Calculated properties

PBEsol on r²SCAN+rVV10 geometries gives a free-standing (100) film of 8 cation layers cut from rock salt (Fm-3m) AlN (2×2 cell, with 3 H2O taken up on each face per 32 Å² cell) (remark: the same calculation in r2SCAN+rVV10 missed its lab check; it may have no barrier to the lower form; only metastable) a surface energy (mean of both faces, relative to the crystal and free H2O at 0 K) of -1.1 J/m2 and an energy change from the bare film (per H2O taken up, negative if favorable) of -1.765 eV.
LDA on r²SCAN+rVV10 geometries gives an unsupported 10-cation-layer slab model of the rutile (P42/mnm) TiO2 (001) surface (2×2 surface cell of 84 Å², each face with 2 units of 3 O exchanged for 2 N) (remark: not checked against measurements) a surface energy (mean of both faces, relative to the crystal and free NH3 and H2O at 0 K) of 3.4 J/m2, an energy change from the bare film (per 3 O replaced by 2 N, taking up NH3 and giving off H2O, negative if favorable) of 4.706 eV and a magnitude of the difference between its faces' vacuum levels of 0.39 eV.
PBEsol on r²SCAN+rVV10 geometries predicts that a substrate-free ZrO2 film 5 cation layers thick, cut parallel to the (010) plane of the monoclinic P21/c crystal (clean surface) (remark: not checked against measurements) has a surface energy (mean of both faces) of 1.3 J/m2, an energy relative to the bulk monoclinic (P21/c) phase of 448.6 meV per cation and a magnitude of the difference between its faces' vacuum levels of 0.00 eV.
one-shot HSE06 on r²SCAN+rVV10 orbitals and geometries gives a free-standing (100) film of 6 cation layers cut from polar orthorhombic (Pca21) HfO2 (polar axis c, with 2 NH3 taken up on each face per 25 Å² cell) (remark: not checked against measurements; it may have no barrier to the lower form; only metastable) a surface energy (mean of both faces, relative to the crystal and free NH3 at 0 K) of 0.6 J/m2.